* VSiC2 (P63mc): PET-OMat-S (machine-learned potential) elastic constant C44 50.61 GPa
* SnSSe (P-3m1): r2SCAN+D3(BJ) density 5.170 g/cm³, mean distance to the nearest neighbour 2.641 Å, lattice constant a 3.743 Å, mean distance from the Sn site to its 6 nearest neighbours 2.641 Å [expt.: a = 3.716 Å (CdI2 type (C6))]